Y2ScZr3N6 [C2/m], neutral N vacancy (site 2 of 2), 36-atom cell, μ_i = μ_i(pure element) / PET-OMAD-S (machine-learned potential) / ΔE_f 4.01 eV